First-principles data

PET-MAD-S 1.6 (machine-learned potential) run on trigonal Cd₃BeSn₂Se₆ [P3m1, No. 156] finished: volume = 29.0 A^3/atom